Calculated properties

r2SCAN+rVV10 gives fcc Al(111)/tetragonal SrCu2O2(100) (remark: this method failed a lab check: work of separation) a separation work of 1.76 J m-2.
r2SCAN+rVV10 gives P63/mmc Mg(0001) on Fm-3m LuS(100) a separation work of 0.899 J m-2, a shortest interatomic distance across the interface of 2.85 Å and a ΔΦ (film relative to the substrate) of 1.40 eV.
r2SCAN+rVV10 with HSE06 band edges gives hexagonal LaCu2(10-11) on top of cubic FeSi(100) (remark: this method failed a lab check: a barrier's change between two metals on one substrate) an n-type barrier height of 0.797 eV and a p-type barrier height of 0.658 eV.
r2SCAN+rVV10 predicts that fcc Al(111)/oP10-CrB4(001), fit 2 has a separation work of 3.27 J m-2, a shortest interatomic distance across the interface of 2.31 Å and a ΔΦ (film relative to the substrate) of -0.768 eV.